{"compound": "hydroxylated wurtzite ZnO(0001), with 5.6 bridging OH per nm²", "system": "reacted AlCl3 (split into AlCl2 (on O and Zn) and Cl (on Zn)), coverage 0.92 per nm²", "method": "r2SCAN on r2SCAN+rVV10 geometries", "remark": "the slab has an unscreened polarization field; other products may be lower", "adsorbate-induced vacuum level shift relative to the adsorbate-free surface [eV]": 2.20}
{"compound": "gaseous Ni(MeCp)(OH)", "system": "name: hydroxo(methylcyclopentadienyl)nickel", "method": "binary-encounter-Bethe (BEB) theory on G0W0 levels//ωB97X-D3(BJ)", "remark": "not checked against measurements", "total EI cross section (10 eV) [Å²]": 0.323, "total EI cross section (12 eV) [Å²]": 1.14, "total EI cross section (15 eV) [Å²]": 2.91, "total EI cross section (20 eV) [Å²]": 6.74, "total EI cross section (30 eV) [Å²]": 12.6, "total EI cross section (50 eV) [Å²]": 17.9}
{"compound": "theta-aluminum(III) oxide", "space_group": "C2/m", "system": "Fe interstitial defect, in the lowest-energy configuration along its migration path", "method": "PBEsol", "remark": "the supercell may bias an open shell's anisotropy; not checked against measurements", "lowest principal elastic dipole moment at charge +1 and E_F = E_v (positive sign: defect expands the lattice) [eV]": 8.9, "intermediate principal value of the elastic dipole tensor (positive = expansive) for charge state +1, Fermi level at the VBM [eV]": 15.5, "P_1 in the +1 charge state for E_F = E_v (elastic dipole principal values ordered P_1 ≥ P_2 ≥ P_3, positive for dilatation of the crystal) [eV]": 18.7}
{"compound": "α-quartz SiO2", "space_group": "P3221", "system": "B on Si's site next to S on O's site, charge 0, spin 1/2, about C1 symmetry, nucleus: S with 1 Si at 2.09 Å, part of the defect and with the most spin", "method": "r2SCAN on HSE06 geometries", "remark": "the isotropic part lacks core polarization", "isotropic hyperfine parameter a for ³³S [MHz]": 39.8, "³³S anisotropic hf interaction constant b (A_parallel = a_iso + 2b) [MHz]": 81.4}
{"compound": "aqueous Si-Si bond oxidation with H2O2 as the oxidant in the Si(OH)3-Si(SiH3)2GeH3 cluster used to model SiGe", "system": "3 more waters included explicitly, 1 mol dm⁻³ etchant, oxidation proceeds stepwise", "method": "PBE0-D3(BJ)/SMD//B3LYP-D4", "remark": "this method missed its lab check", "Gibbs free energy barrier at 25 °C (largest rise from the reactants or any preceding minimum) [kJ/mol]": 86.4, "log10 of the reaction rate per bond in 1/s from the Eyring equation at 25 °C with 1 M etchant": -2.4}
{"compound": "gaseous GeCl4(py)", "system": "name: tetrachloro(pyridine)germanium", "method": "binary-encounter-Bethe (BEB) theory on G0W0 levels//ωB97X-D3(BJ)", "remark": "not checked against measurements", "total EI cross section (100 eV) [Å²]": 28.8, "total EI cross section (200 eV) [Å²]": 22.4, "total EI cross section (500 eV) [Å²]": 12.9, "total EI cross section (1000 eV) [Å²]": 7.75}
{"compound": "surface reaction SiHCl3* → SiHCl2* + Cl* on silicon-terminated NbSi2(10-12) precovered with 3.9 CH3O/nm²", "system": "1.53 nm² surface supercell", "method": "harmonic transition-state theory on optB88-vdW//rev-vdW-DF2", "remark": "the same calculation in rev-vdW-DF2 missed its lab check on clean surfaces' barriers; the path may rise further; only an estimate, as no saddle converged; may be too fast, as any rise to the separated fragments isn't counted", "log₁₀ of the reaction probability per gas-surface collision at 300 °C, without blocking by the layer": -1.8}
{"compound": "wet-chemical scission of the yttrium silicate model compound Y(OH)2(H2O)–OSi(OH)3 at its Y–O linkage by HF combined with H3O⁺ in aqueous medium", "system": "with 3 extra waters treated explicitly, 1 mol L⁻¹ preassembled etchant, metal first coordinates the incoming group", "method": "PBE0-D3(BJ)/SMD//B3LYP-D4", "remark": "this method missed its lab check; the change with temperature is unreliable; the metal has fewer neighbors than in many solids, so may react far more easily than its film; the metal may hold too few waters; ωB97M-V's barriers on metals are below measured ones; forms with a further bridge, which can be much lower, were left out", "per-bond log10 TST rate (rate in s⁻¹) for 1 M preassociated etchant at T = 80 °C": 6.2}
{"compound": "shorted metal/Al0.67Sc0.33N/metal structure ((0001)-oriented wurtzite film, Ru(0001) electrodes)", "system": "8 cation planes thick, ordered alloy with zigzag chains of the rarer cation, hcp Ru strained to fit the film, abrupt single-domain model, with 1/3 N added for each outermost cation at its top interface, at the bottom electrode", "method": "LDA on r2SCAN+rVV10 geometries", "remark": "the same calculation in r2SCAN+rVV10 missed its lab check; includes any change in the interface's bonding", "n-type Schottky barrier for P away from the electrode relative to P toward it [eV]": -0.27}
{"compound": "Al(CH3)2Cl on the Al-terminated (110) surface of Al3Ti precovered with 10.0 Cl/nm²", "system": "1.4 nm² surface supercell", "method": "RPBE//rev-vdW-DF2", "remark": "the same calculation in rev-vdW-DF2 missed its lab check on clean surfaces; the surface itself rearranges; the layer rearranges into a lower form than its reference; an adsorbed state may be short-lived; may include a further rebuilding of the surface", "chemisorption or physisorption energy (negative if bound) [eV]": 4.66}
{"compound": "crystalline PdCl2", "space_group": "Pnnm", "system": "etch reaction PdCl2(s) + PEt3(g) → PdCl2(PEt3)(g)", "method": "r2SCAN+rVV10", "total reaction energy per atom removed [eV]": -0.49}
{"compound": "clean Cu(110)", "system": "Si atom (in SiH3; bonded to 3 H, and to 5 Cu of the surface) of the adsorbed product of the step SiH4 → SiH3* + H*, adsorption density 0.93 nm⁻²", "method": "RPBE ΔSCF on r2SCAN+rVV10 geometries", "remark": "not checked against measurements; the product may have lower forms", "XPS chemical shift of Si 2p3/2 vs. Si bonded to 4 H in SiH4(g) (adsorbate-free surface work function added) [eV]": -2.76}
{"compound": "gas-phase conversion of SiBr3NH2 to SiBr2(NH2)2 via protonolysis by NH3 with release of HBr", "method": "PBE0-D3(BJ)//ωB97X-D3(BJ)", "enthalpy change from reactants to products at 298 K [kJ/mol]": 11.6}
{"compound": "P-substituted InGaZnO4 (R3m, 11.1% of the Ga sublattice, 1.4×10²¹ cm⁻³)", "system": "crystalline, Ga and Zn in distinct layers, ordered neutral dopants, lattice constants fixed at pristine r2SCAN values, dopant site symmetry m, SOC neglected", "method": "TASK on r2SCAN geometries", "remark": "not checked against measurements; another form is close in energy, and other methods may prefer it", "Fermi energy above the conduction band edge for jellium doping of the pure host to the same electron density [eV]": 1.814}
{"compound": "4H-SiC(0001):H (1 H per top Si)", "system": "etch step (*C)3Si(OH) + H2O(g) + H2O(g) → (*C)2Si(OH)2 + *CH + H2O(g) (H2O breaking the Si-C back bond, with a second H2O as the proton's relay), 0.98 nm² supercell", "method": "HSE06-D3(BJ)//r2SCAN+rVV10", "remark": "on the hexagonally stacked one of this polytype's two terraces", "calculated electronic band gap of the thin slab prior to the step, with surface states included [eV]": 3.42, "pre-reaction highest occupied energy level of the slab with respect to vacuum [eV]": -6.41, "position of the slab's lowest empty level prior to reaction, with the vacuum level set to zero [eV]": -2.99}
{"compound": "a-InZnO (In:Zn = 2:1)", "system": "O atom (bonded to 3 In and 1 Zn; 3.68 Å from the defect) at an O vacancy holding one H (charge +1; as H on metal; the missing O was bonded to 4 In; nearest metals In at 2.1 Å, In at 2.2 Å, In at 2.4 Å, In at 2.8 Å and Zn at 3.7 Å)", "method": "LAK on r2SCAN geometries", "remark": "such values missed their lab check; a learned potential made the glass; the structure isn't a minimum in HSE06", "¹⁷O QCC (C_Q) [MHz]": 1.14}